InGaAlP3 (space group P3m1) was studied in PET-OMat-S (machine-learned potential), where its formation energy per atom equals -0.40 eV/atom.